Crystal  Symmetry  System  Theory  Remark  Result
GaAs  F-43m  Cu_i at the 90° As-core Shockley partial, Burgers vector 1/6⟨112⟩, line along ⟨110⟩, glide plane (111), core structure: glide set, with the double-period reconstruction, one defect per 16.0 Å of line  r2SCAN  -  shortest bond length of Cu at the dislocation core in the -1 charge state 2.29 Å; net atomic charge of Cu at the dislocation core from Löwdin population analysis, charge state -1 0.79 e; distance of the lowest-energy site from the dislocation core centre, charge state -1 1.4 Å; percentage excess in Voronoi volume, in the pristine core, at its preferred site in charge state -1 1.8 %
Si  Fd-3m  copper interstitial at the extrinsic Frank partial, Burgers vector 1/3⟨111⟩, line along ⟨110⟩, fault plane (111), core structure: 5/7 ring, with every atom fourfold, one defect per 15.4 Å of line  r2SCAN  -  dNN(Cu), bulk, q = +1 2.42 Å; net charge on the copper atom from Löwdin population analysis, for the bulk defect with total charge +1 0.88 e
Cu atom inserted into amorphous MgAl2O4  -  charge +1, mean over cells' lowest sites  r2SCAN  this method missed its lab check; a learned potential made the glass  separation of the copper atom from its closest neighbor 1.90 Å
Ge  Fd-3m  Cu dopant on the Ge lattice site at the Shockley partial with 30° between its line and Burgers vector, Burgers vector 1/6⟨112⟩, line along ⟨110⟩, glide plane (111), core structure: glide set, with its core atoms paired along the line, one defect per 16.1 Å of line  r2SCAN  -  dNN(Cu), bulk, q = -2 2.3 Å; net charge on the copper atom from Löwdin population analysis, for the bulk defect with total charge -2 0.80 e; Hirshfeld magnetic moment of Cu in the bulk in charge state -2 0.14 μB
interstitial Cu in a-SiCN:H with 21 at.% H  -  charge -1, mean over cells' lowest sites  r2SCAN  this method missed its lab check; the glass is a bond-switching model; the guest binds to a flaw of the glass in some cells  separation of the copper atom from its closest neighbor 1.62 Å
single extra Cu atom in B- and P-containing silicate glass (BPSG) with 3 B and 2 P per 14 Si  -  charge -1, mean over cells' lowest sites  r2SCAN  this method missed its lab check; the glass is a bond-switching model  separation of the copper atom from its closest neighbor 1.81 Å
interstitial Cu solute atom in amorphous Si:H with c_H = 10 at.%  -  charge 0, mean over cells' lowest sites  r2SCAN  this method missed its lab check; a learned potential made the glass; charge or spin leaves the guest in some cells  separation of the copper atom from its closest neighbor 2.31 Å